Simulation summary

[DFT-HSE06] Cd3HgTe4 [Amm2]: energy relative to the I-42m ordering = -0.526 meV/atom
[DFT-HSE06] Fe13CoIr2 [#123]: magnetization M = 2.65 μB per atom
[DFT-PBEsol] Mo4Au3O12 [#204], (001) biaxial strain, ε = +1%: volume per atom = 11.9 Å³/atom
[PBEsol+D3(BJ)] Cs2ZnSi [#63], (001) biaxial strain, ε = -2%: calculated band gap Eg = 0.57 eV
[vdW-DF2] PdCuAuIn [Pmmm]: volume per atom = 18.6 Å³/atom
[GW (G₀W₀@r2SCAN)] Au2ZnGeSe4 [#31]: calculated band gap Eg = 1.38 eV
[WC] FePd2Ni [P2/m]: density of states within about 0.2 eV of the Fermi energy = 0.974 states/eV per atom, mean carrier speed at the Fermi energy = 3.038 10⁵ m/s, spin polarization near the Fermi level = -69.65 %, maximum spin magnetic moment on a single atom = 3.084 μB
[r2SCAN+D3(BJ)] Rb2NaNF6 [#225]: enthalpy of formation = -1.75 eV/atom
[DFT-r2SCAN] CuHfNS [#166]: mh* (harmonic average over directions) = 0.962 mₑ
[DFT-HSE06] tetragonal rutile vanadium(IV) oxide, parallel (FM) spin order: maximum spin magnetic moment on a single atom = 1.023 μB
[PET-MAD-S 1.6 (machine-learned potential)] AgAlHBr3 [#1]: Hill-averaged shear modulus GH = 3.95 GPa, E_Hill = 9.98 GPa, Voigt-Reuss-Hill Poisson ratio ν_VRH = 0.262, speed of sound (longitudinal, polycrystalline) = 1.870 km s⁻¹, polycrystalline shear wave velocity = 1.062 km s⁻¹, Debye temperature from elastic constants = 113.6 K
[DFT-r2SCAN] AgNi3Cu2 [#164]: bulk modulus = 171 GPa
[PBEsol+D3] urea phase IV (CH4N2O), P = 2 GPa: lowest zone-center optical phonon frequency (negative if imaginary) = 33.49 cm^-1
[DFT-r2SCAN] Hf3ZrSb2As2 [#164], ordered P-3m1 structure with 20% unlike-atom pairs: volume per atom = 21.8 Å³/atom
[rVV10] VNi2Te6 [C2/m], at 6 GPa: unit-cell edge length a = 12.02 Å, cell parameter along the b axis = 3.664 Å, c-axis lattice parameter = 10.41 Å, mass per unit volume = 7.443 g/cc, mean distance to the closest neighbouring atom = 2.585 Å, minimum first-shell coordination distance d_min of Te = 2.559 Å
[MGGAC] M'-YTaO4 [P2/c], +1.2% shear strain between [010] and [001]: electron band mass = 1.78 mₑ